First-principles data

AcCN2F (space group P21/m, No. 11); PBEsol (remark: without LO-TO splitting); highest zone-center phonon frequency: 2026 cm-1
SrMgSn (space group Pnma, No. 62), (001) slab, thickness t = 4.4 Å; TM (remark: doubtful: it includes the strain energy of another functional's geometry); surface energy: 0.76 J/m2